Relaxed structures from a DFT study of Au on Si's site next to Te on Si's site in Si (Fd-3m)

They can include metastable forms, forms that only their symmetry keeps from distorting, and reference structures, such as a clean host or a free molecule. Many lattices were held, and may come from another functional. Learned potentials proposed many of the starting structures, and made any amorphous part.

A supercell with the defect (1 Au, 214 Si and 1 Te atoms, charge +1), relaxed in HSE06:
216
Lattice="16.3327 0 0 0 0 16.3327 0 -16.3327 0" pbc="T T T"
Si 0.681 -15.658 0.667
Si 6.119 -15.653 0.668
Si 11.568 -15.652 0.675
Si 3.402 -12.941 0.665
Si 8.845 -12.931 0.678
Si 14.288 -12.932 0.678
Si 0.677 -10.225 0.697
Si 6.121 -10.211 0.684
Si 11.566 -10.21 0.682
Si 3.403 -7.491 0.683
Si 8.84 -7.491 0.688
Si 14.29 -7.492 0.691
Si 0.68 -4.771 0.677
Si 6.121 -4.77 0.68
Si 11.558 -4.772 0.704
Si 3.401 -2.048 0.672
Si 8.847 -2.042 0.68
Si 14.296 -2.046 0.671
Si 4.767 -14.288 2.031
Si 10.208 -14.289 2.036
Si 15.656 -14.289 2.029
Si 2.046 -11.568 2.041
Si 7.487 -11.567 2.04
Si 12.929 -11.568 2.041
Si 15.653 -8.851 2.049
Si 4.764 -8.844 2.045
Si 10.207 -8.848 2.045
Si 2.043 -6.126 2.041
Si 7.479 -6.126 2.046
Si 4.763 -3.403 2.037
Si 10.196 -3.405 2.039
Si 15.654 -3.406 2.034
Si 2.046 -0.679 2.03
Si 7.483 -0.677 2.029
Si 12.935 -0.68 2.026
Si 12.932 -6.13 2.051
Si 3.403 -15.645 3.388
Si 8.842 -15.646 3.391
Si 14.287 -15.643 3.387
Si 0.675 -12.912 3.385
Si 6.122 -12.924 3.396
Si 11.566 -12.926 3.398
Si 3.403 -10.193 3.414
Si 8.845 -10.205 3.404
Si 14.288 -10.205 3.404
Si 0.685 -7.485 3.405
Si 6.119 -7.485 3.411
Si 11.568 -7.487 3.408
Si 3.405 -4.764 3.401
Si 8.847 -4.767 3.398
Si 14.297 -4.762 3.403
Si 0.681 -2.039 3.387
Si 6.131 -2.042 3.39
Si 11.556 -2.034 3.374
Si 2.05 -14.253 4.726
Si 7.502 -3.395 4.748
Si 12.896 -3.408 4.727
Si 4.78 -0.665 4.743
Si 10.21 -0.672 4.744
Si 15.65 -0.676 4.737
Si 7.487 -14.281 4.753
Si 12.932 -14.283 4.755
Si 4.767 -11.558 4.761
Si 10.208 -11.563 4.762
Si 15.656 -11.556 4.762
Si 2.045 -8.818 4.792
Si 7.484 -8.843 4.766
Si 12.93 -8.844 4.767
Si 4.763 -6.114 4.775
Si 10.203 -6.127 4.762
Si 15.655 -6.129 4.767
Si 2.041 -3.393 4.751
Si 0.654 -15.585 6.058
Si 6.136 -15.645 6.117
Si 11.557 -15.635 6.107
Si 3.403 -12.916 6.118
Si 8.842 -12.918 6.119
Si 14.286 -12.914 6.116
Si 0.681 -10.195 6.13
Si 6.119 -10.195 6.126
Si 11.568 -10.203 6.125
Si 8.846 -7.486 6.126
Si 14.295 -7.486 6.131
Si 0.707 -4.769 6.123
Si 6.157 -4.761 6.103
Si 11.563 -4.765 6.12
Si 3.436 -2.052 6.094
Si 8.862 -2.036 6.107
Si 14.223 -2.008 6.063
Si 3.402 -7.436 6.175
Si 15.483 -3.495 7.341
Si 2.142 -0.52 7.325
Si 4.78 -14.27 7.47
Si 10.21 -14.272 7.477
Si 15.65 -14.264 7.481
Si 2.046 -11.557 7.484
Si 7.483 -11.556 7.482
Si 12.935 -11.554 7.485
Si 4.762 -8.834 7.5
Si 10.204 -8.847 7.486
Si 15.665 -8.829 7.499
Si 7.49 -6.123 7.49
Si 12.915 -6.136 7.482
Si 4.834 -3.373 7.465
Si 10.205 -3.403 7.478
Si 7.523 -0.66 7.465
Si 12.895 -0.671 7.477
Si 2.055 -6.037 7.592
Si 8.863 -15.634 8.841
Si 14.223 -15.59 8.812
Si 0.681 -12.914 8.844
Si 6.131 -12.917 8.847
Si 11.556 -12.902 8.84
Si 8.846 -10.208 8.847
Si 8.856 -4.767 8.847
Te 0.643 -1.991 8.796
Si 6.189 -2.021 8.827
Si 11.552 -2.039 8.844
Si 3.436 -15.621 8.858
Si 3.401 -10.2 8.853
Si 14.296 -10.198 8.851
Si 0.681 -7.464 8.88
Si 6.151 -7.501 8.854
Si 11.563 -7.498 8.854
Si 14.26 -4.795 8.882
Si 3.584 -4.706 8.893
Si 2.041 -14.278 10.198
Si 7.502 -14.275 10.2
Si 12.896 -14.255 10.214
Si 4.763 -11.565 10.208
Si 10.196 -11.566 10.211
Si 15.654 -11.562 10.211
Si 7.498 -8.858 10.219
Si 12.903 -8.876 10.215
Si 2.045 -8.842 10.22
Si 15.597 -6.177 10.248
Si 4.816 -6.147 10.241
Si 10.208 -6.132 10.211
Si 7.505 -3.405 10.21
Si 12.902 -3.402 10.207
Si 4.835 -0.658 10.178
Si 10.205 -0.674 10.208
Si 15.483 -0.536 10.3
Au 2.114 -3.651 10.459
Si 3.586 -2.086 11.511
Si 0.707 -15.65 11.574
Si 6.158 -15.63 11.566
Si 11.563 -15.648 11.57
Si 3.405 -12.928 11.57
Si 8.847 -12.925 11.572
Si 14.297 -12.93 11.568
Si 0.68 -10.205 11.576
Si 6.121 -10.208 11.575
Si 11.558 -10.231 11.577
Si 3.392 -7.476 11.587
Si 8.86 -7.501 11.578
Si 14.243 -7.529 11.584
Si 6.177 -4.782 11.588
Si 11.561 -4.775 11.58
Si 14.26 -2.077 11.6
Si 8.856 -2.041 11.573
Si 0.554 -4.899 11.703
Si 2.055 -0.787 12.842
Si 4.763 -14.303 12.919
Si 10.203 -14.289 12.932
Si 15.655 -14.294 12.934
Si 2.043 -11.569 12.931
Si 7.479 -11.574 12.932
Si 12.932 -11.579 12.935
Si 10.211 -8.863 12.94
Si 15.645 -8.856 12.943
Si 4.759 -8.844 12.933
Si 7.515 -6.143 12.949
Si 12.914 -6.139 12.944
Si 10.208 -3.406 12.937
Si 7.491 -0.684 12.929
Si 12.915 -0.676 12.941
Si 2.002 -6.182 12.987
Si 4.816 -3.436 12.952
Si 15.598 -3.444 12.981
Si 3.402 -15.703 14.241
Si 8.846 -15.653 14.291
Si 14.295 -15.659 14.291
Si 0.685 -12.933 14.291
Si 6.12 -12.938 14.29
Si 11.568 -12.935 14.292
Si 3.402 -10.211 14.296
Si 8.841 -10.216 14.296
Si 14.29 -10.219 14.297
Si 0.677 -7.537 14.342
Si 6.125 -7.49 14.295
Si 11.561 -7.499 14.304
Si 3.392 -4.781 14.281
Si 8.861 -4.772 14.306
Si 14.244 -4.779 14.334
Si 0.682 -2.075 14.269
Si 6.151 -2.049 14.307
Si 11.563 -2.048 14.302
Si 2.045 -14.32 15.623
Si 7.484 -14.293 15.648
Si 12.93 -14.294 15.649
Si 4.764 -11.573 15.65
Si 4.759 -6.127 15.649
Si 2.046 -3.415 15.647
Si 4.763 -0.694 15.639
Si 15.665 -0.694 15.634
Si 10.207 -11.572 15.653
Si 15.653 -11.577 15.656
Si 2.04 -8.88 15.685
Si 7.482 -8.852 15.657
Si 12.932 -8.854 15.659
Si 10.211 -6.135 15.668
Si 15.646 -6.137 15.662
Si 7.498 -3.414 15.664
Si 12.904 -3.41 15.681
Si 10.204 -0.68 15.653
